| Crystal | Space group | Functional | Remark | Energy relative to the P3m1 structure [meV/atom] |
|---|---|---|---|---|
| SiC | P63/mmc | LDA | doubtful: it includes the strain energy of another functional's geometry | 767.6 |
| zinc-blende Si0.5Ge0.5 | - | SCAN | doubtful: it includes the strain energy of another functional's geometry | -7.39 |
| ordered Mg0.75Zn0.25O | Pm-3m | PET-MAD-S 1.6 (machine-learned potential) | - | -77.41 |